Calculated properties

compound & space group & case & theory & remark & magnetic moment [μB/atom] \\
\hline
Cu2DySi2 & I4/mmm & ε_[001] = +2%, uniaxial & DFT-LDA & - & 0.94 \\
AuRuF6 & R-3 & - & r2SCAN meta-GGA & - & 0.38 \\
Ga2Rh3Mn & P-3m1 & udud magnetic order & rev-vdW-DF2 & - & 0.00 \\
Ta6VFe & Pmmm & - & optPBE-vdW & - & 0.02 \\
CmCl3 & P6_3/m & [11-20]–[1-100] shear strain: +1.2% & r²SCANh & - & 1.75 \\
Pt3Rh2Fe & P3m1 & - & optB88-vdW & - & 0.42 \\
CoIrSc4 & P4/mmm & - & DFT (PBEsol) & - & 0.11 \\
Tb3TlRb2S6 & C2/m & - & HISS & - & 1.50 \\
Mn6LuSe8 & Fm-3m & - & BLYP & not the ground state & 1.63 \\
Fe7Al2 & P-3m1 & at 2.5 GPa & OFR2 & - & 1.65 \\
GaZnCo2Pt2Hf2 & P-4m2 & - & DFT-LDA & - & 0.16 \\
Fe4Sb5O13 & P-1 & - & HISS & not the ground state & 0.86 \\
Na2InNiF8 & P2/m & on the lattice of Ag2InNiF8 & r²SCAN+rVV10 & - & 0.08 \\
TaCo & Pm-3m & - & HSE06 hybrid DFT & not the ground state & 0.97 \\
Cu3Ti & Pm-3m & using the TiPd3 cell parameters & HSE06 hybrid DFT & - & 0.64 \\
NiCo7Ir2 & P3m1 & pressurized to 20 GPa & DFT (PBEsol) & - & 1.09 \\
CoNi3Mn & I4mm & - & DFT (PBEsol) & doubtful: the cells may be in different spin or electronic states, so their differences needn't come from the stated change & 1.37 \\
InCoMn & I4mm & - & r2SCAN meta-GGA & - & 1.73 \\
manganese tetraboride (MnB4) & Immm & parallel spins & DFT (PBEsol) & - & 0.11 \\
VZrHfS6 & P312 & - & DFT-LDA & - & 0.11 \\
GaCoNi2O6 & R3 & - & DFT (PBEsol) & - & 0.20 \\
BeMnSe2 & P-4m2 & parallel spins & EV93 & - & 1.25 \\
Mn2Cu9Sb & P4/mmm & at 4.5 GPa & r2SCAN meta-GGA & - & 0.75 \\
FeRuIr4 & P2/m & - & PBEsol+SOC & - & 0.31 \\